First-principles data

DD-PBE0 on HSE06 geometries run on gallium nitride, phosphorus replacing nitrogen adjacent to fluorine replacing nitrogen, charge +1, spin 1/2, about C1 symmetry, nucleus: Ga with 4 N at 1.93 to 1.95 Å, 5.17 Å from the atom with the most spin (remark: this charge is never the stable one; the sign means little, as η is near 1) finished: nuclear quadrupole coupling constant (NQCC) of gallium-69 = -5.54 MHz
DFT-HSE06 run on β-gallium oxide, lithium in an interstitial position adjacent to zinc replacing gallium, charge +2, spin 1, on the Ga site with 4 O at a mean 1.84 Å, about Cs symmetry, nucleus: Ga with 4 O at 1.83 to 1.86 Å, 3.25 Å from the atom with the most spin finished: nuclear quadrupole coupling constant (NQCC) of gallium-69 = -18.5 MHz, asymmetry of the EFG tensor = 0.59, Voronoi spin population of the atom = -0.004 electrons, s contribution to the site's PAW-sphere spin magnetisation = -0.003 electrons, p-orbital spin population in the atom's PAW sphere = -0.004 electrons, atomic d spin population ρ_d (PAW sphere) = 0.002 electrons